Calculated properties

* freestanding (011)-oriented HfO2 thin film 10 cation layers thick, cut from the ferroelectric orthorhombic Pca2_1 phase, polar along c, both faces bare: r2SCAN+rVV10 (remark: not checked against measurements; it may have no barrier to the lower form; only metastable) mean bond length of O bound to 2 cations (at the polarization's negative face) 2.00 Å, mean Bader charge of O bound to 2 cations (at the polarization's negative face) -1.25 e, mean bond length of O bound to 3 cations (at the polarization's negative face) 2.10 Å, mean Bader charge of O bound to 3 cations (at the polarization's negative face) -1.31 e
* unsupported (100) nanosheet comprising 6 cationic layers of orthorhombic Pbcn-ZrO2, indices for (a, b, c) = (5.0, 5.6, 5.2) Å, 1 H2O(ads) per 29 Å² on each side: r2SCAN+rVV10 (remark: not checked against measurements; the Pbcn crystal isn't quite a minimum) mean bond length of O bound to 2 cations (at the surface) 1.97 Å, mean Bader charge of O bound to 2 cations (at the surface) -1.21 e, mean bond length of O bound to 3 cations (at the surface) 2.12 Å, mean Bader charge of O bound to 3 cations (at the surface) -1.33 e, mean bond length of O bound to 4 cations (at the surface) 2.29 Å, mean Bader charge of O bound to 4 cations (at the surface) -1.39 e